Calculated properties

According to WC, the (11-20) surface of ferroelectric LiNbO3 (R3c) (5.1 Å film) has an E<sub>vac</sub> − E<sub>VBM</sub> of 6.2 eV.